DFT results

According to r²SCAN, a vanadium atom occupying an indium lattice site in c-In2O3 (lowest-energy structure taken separately for each charge) (remark: the supercell may bias an open shell's anisotropy; not checked against measurements) has a lowest principal value of the force dipole tensor at defect charge q = 0 (positive when it dilates the crystal) of -7.6 eV, an intermediate eigenvalue of the elastic dipole tensor in charge state 0 (positive for lattice expansion) of -7.5 eV and a largest principal value of the elastic dipole tensor in charge state 0 (positive for lattice expansion) of -7.3 eV.
At the transition-state theory on ωB97M-V//r2SCAN+rVV10 level, TiBr4 adsorbed on amorphous SiO2 surface with an OH density of 4.1 nm⁻² (surface cell area 1.45 nm², p = 10 Pa) (remark: not checked against measurements; one patch of a glass that a learned potential made; the reference surface relaxed to a lower form; the slab has a lower form) shows a log10 θ_mol,eq (fractional, non-reactive) at 250 °C of -7.0.